First-principles data

DD-PBE0 on HSE06 geometries predicts that B on Si's site next to a vacancy of Si in zinc-blende SiGe (F-43m) (an ordered alloy, charge 0, spin 1/2, about Cs symmetry, nucleus: Ge with 4 Si at 2.40 to 2.41 Å, 4.0 Å from the atom with the most spin, mean of 2 alike) (remark: the isotropic part lacks core polarization) has an isotropic ⁷³Ge hyperfine constant of -8.75 MHz and a ⁷³Ge anisotropic hf coupling A$_{aniso}$ (A∥ = A$_{iso}$ + 2A_aniso) of -2.01 MHz.

r2SCAN predicts that an extra Mo atom in amorphous Si4O5N2 (charge 0, mean over cells) (remark: a learned potential made the glass) has an atoms-in-molecules charge of Mo in the pre-migration state of 0.89 e, a net magnetic moment (spin) before the hop of 4 Bohr magnetons, a nearest-neighbour distance of Mo in the initial state of migration of 2.09 Å and a host strain energy at the start of the migration path of 3.29 eV.

RPBE + Boltzmann transport with electron-phonon scattering predicts that HfAu (P4/nmm, no. 129) (remark: the same calculation in r2SCAN missed its lab check on Hall coefficients for a constant mean free path) has an initial slope dρ_H/dB of the ordinary Hall resistivity for B ∥ a at 295 K (negative if electron-like) of -0.057 ×10⁻¹⁰ m³/C, an ordinary part of the weak-field Hall coefficient at 295 K for H//c (R$_H$ < 0 if electron-like) of 1.51 ×10⁻¹⁰ m³/C, a directional mean of the ordinary Hall coefficient for ω$_{cτ}$ ≪ 1 at 295 K (R$_H$ < 0 for electrons) of 0.467 ×10⁻¹⁰ m³/C and a Hall mobility μ$_H$ limited by electron-phonon scattering (T = 295 K, from orientationally averaged quantities) of 2.7 cm²/(V s).

PBEsol predicts that an ordered alloy with Sn on 1 of 8 Si sites in Si (Fd-3m) (neutral Si7Sn cell of symmetry P-43m, in shear on (111) along [11-2], other stresses relaxed) has a true shear stress τ at γ = 1.4% of 0.63 GPa, a true shear stress τ at γ = 3.5% of 1.51 GPa, a true shear stress τ at γ = 7% of 2.77 GPa, a true shear stress τ at γ = 10.5% of 3.76 GPa, a true shear stress τ at γ = 14% of 4.48 GPa and a true shear stress τ at γ = 17.5% of 4.91 GPa.

harmonic transition-state theory on r²SCAN+rVV10//rev-vdW-DF2 predicts that the decomposition of surface-bound SiClCH3 to surface-bound SiCH3 and chlorine adatom on Cu(111) (remark: the same calculation in rev-vdW-DF2 missed its lab check on barriers) has a lg(k$_{fwd}$/s⁻¹) at 200 °C of 10.2, a lg(k$_{fwd}$/s⁻¹) at 300 °C of 10.6, a lg(k$_{fwd}$/s⁻¹) at 400 °C of 10.9 and a log10 of the reverse rate constant in s⁻¹ at 300 °C, per site at unit coverages of 8.4.

r²SCAN+rVV10 predicts that the band of the umbrella of CH3 bonded to O (mixed with the antisymmetric deformation of CH3 bonded to O; 8 modes per cell) on (101)-oriented alpha-cristobalite SiO$_2$ with 4.9 surface OCH$_3$ sites per nm² (slab model with a cell area of 1.6 nm²) (remark: such values missed their lab check in r2SCAN+rVV10) has an intensity-weighted mean harmonic frequency of 1472 cm⁻¹ and a vibrational wavenumber in the harmonic approximation with hydrogen exchanged for deuterium of 1112 cm⁻¹.

B3LYP-D4/C-PCM gives the aqueous In(OH)$_2$(H$_2$O)-OIn(OH)$_2$(H$_2$O) + NH$_3$ reaction (In–O cleavage, In$_2$O$_3$ cluster model) (3 additional explicit H₂O, etchant at 1 mol L⁻¹, path starting with binding of the new group at the metal center) (remark: this method missed its lab check; the metal has fewer neighbors than in many solids, so may react far more easily than its film; the metal may hold too few waters; ωB97M-V's barriers on metals are below measured ones; forms with a further bridge, which can be much lower, were left out) a Gibbs free energy increase at 25 °C between the two points that define the ωB97M-V barrier of 37.7 kJ/mol.

B2GP-PLYP-D3(BJ)//ωB97X-D3(BJ) gives the gas-phase dissociative ionization e⁻ + WOCl4(NHMe2) → WOCl4 + HNMe2⁺ + 2 e⁻ (remark: not checked against measurements) a 0 K thermochemical threshold energy of 9.35 eV.